We ran ωB97M-V/SMD//B3LYP-D4 with 12 explicit outer waters on the [CrOF$_5$]⁻ anion in water (oct., spin mult. 1) and found that its total outer-water charge (IAO) is -0.14 e.